Simulation summary

Ca2AgIn8 (P4/mmm), Zn substituting for In (site 2 of 3), 1 in 32 by r2SCAN+SOC => density of states within about 0.4 eV of the Fermi level 0.404 states/eV per atom
Ge4SiSn3 (Pmm2), In dopant on a Sn site (next to 2 Ge and 2 Sn), 1 in 12 by DFT-PBEsol => density of states within about 0.4 eV of the Fermi level 0.135 states/eV per atom
rhombohedral perovskite CuLaO3, Cd dopant on a Cu site, 12.5% Cd by hybrid DFT (HSE06) (remark: doubtful: this method may have relaxed the cell to another structure than the given one) => density of states within about 0.4 eV of the Fermi level 0.112 states/eV per atom
NbPdSi (Pnma), Pb substituting for Nb, 12.5% Pb by DFT-PBEsol => density of states within about 0.4 eV of the Fermi level 0.599 states/eV per atom
AuGa4Y2Zn3 (P-4m2), neutral Ga vacancy (site 3 of 3), 30-atom cell by DFT (r2SCAN) => density of states within about 0.4 eV of the Fermi level 0.344 states/eV per atom
CGeSi (P1), Sb dopant on a Ge site (site 3 of 4), 1 in 8 by DFT-PBEsol => density of states within about 0.4 eV of the Fermi level 0.195 states/eV per atom
Nb5Co (P4/mmm) by DFT-PBEsol => density of states within about 0.4 eV of the Fermi level 1.098 states/eV per atom
alpha-OSn, Ge dopant on a Sn site, 1 in 16 by r2SCAN+rVV10 => density of states within about 0.4 eV of the Fermi level 0.038 states/eV per atom